DFT results

Calculations on a Ga atom (bonded to 4 O; 2.71 Å from the defect) at interstitial H (charge -1; as a hydroxyl; nearest metals Zn at 2.5 Å, Ga at 2.5 Å, Zn at 2.6 Å, Ga at 2.7 Å and Zn at 2.8 Å) in amorphous Ga-Zn oxide (Ga:Zn = 1:2) with DFT (r2SCAN) (remark: such values missed their lab check; a learned potential made the glass; it may ionize in a larger cell; metals trap two of the electrons, and in HSE06 such forms are almost never as stable as charge +1) yield a ⁷¹Ga quadrupolar coupling constant C_Q of 9.4 MHz and a η_Q of 0.67.
Calculations on the gas-phase reaction MoCp2 + B(OH)(OSiH3)2 → MoH(OB(OSiH3)2)Cp2 (second reactant: a molecular model of boron's hydroxyl; surface modeled: silica) with r²SCAN-D4//ωB97X-D3(BJ) (remark: not checked against measurements) yield a Δ‡H at 298 K (triplet PES, referenced to separated reactants) of 66.8 kJ mol⁻¹.
Calculations on C on Al's site in wurtzite AlN (P63mc) (net spin 0 μB at charge -1 and 1 μB at charge -2, in a metastable form at charge -1) with HISS (remark: it has rearranged away from the named sites; one charge is never the lowest (negative U); such values missed their lab check) yield a vertical optical transition energy for electron ionization at q = -2 of 2.84 eV and a photon energy of vertical emission on hole capture at charge -2, if radiative of 3.78 eV.
With LAK on r²SCAN geometries, we obtain for an In atom (bonded to 6 O; to 5 O without the defect; 2.80 Å from the defect) at interstitial H (charge -1; as a hydroxyl; nearest metals Ga at 2.3 Å, In at 2.7 Å, In at 2.8 Å, In at 2.9 Å and In at 3.1 Å) in amorphous In-Ga oxide (In:Ga = 3:1) (remark: such values missed their lab check, which had only other elements; a learned potential made the glass; metals trap two of the electrons, and in HSE06 such forms are almost never as stable as charge +1; includes a lasting rearrangement of the glass) a ¹¹⁵In quadrupolar coupling constant C_Q of 148 MHz.